Computed values

* LiAsO2 (space group Iba2, #45): DFT-r2SCAN high-frequency dielectric constant 3.05, lowest optical phonon frequency at Γ 61 cm⁻¹, highest optical phonon frequency for q → 0 including the nonanalytic term 853 cm⁻¹
* YOBr3 (space group Cmc2_1, #36): an independent-particle absorption spectrum (r²SCAN+rVV10, shifted to HSE06's gap) birefringence at 589 nm 0.790, n(589 nm) 2.20, theoretical absorption onset relative to the band gap 0.81 eV
* LaBiO2Te (space group I4mm, #107): r²SCAN+rVV10 formation energy per atom -2.16 eV per atom
* TlBiO2 (thallium bismuth oxide) (space group P4mm, #99): DFT-HSE06 theoretical Eg (direct) 3.03 eV, volumetric mass density 8.85 g/cc, decomposition energy ΔEd (compound minus competing phases) 43 meV atom⁻¹
* Rb2Cu2TiSe4 (space group Ibam): r²SCAN+rVV10 cell volume per atom 25.0 Å³ per atom
* Sb2SiO5 (space group P2_1/c, #14): DFT-r2SCAN volumetric mass density 4.48 g/cc, cohesion energy 4.97 eV per atom
* NbVAs (niobium vanadium arsenide) (space group Pnma, #62): DFT-r2SCAN Fermi velocity vF 3.68 10⁵ m/s
* CsInSe2 (cesium indium selenide) (space group I-42d, #122): r²SCAN+rVV10 mh* along the heaviest direction 1.37 m_e, energy separation between the highest and second-highest valence bands at the VBM k-point 0.65 eV, closest approach in energy of the next band to the lowest conduction band in the vicinity of the CBM 1.60 eV, closest approach in energy of the top valence band to the next lower band around the VBM 0.55 eV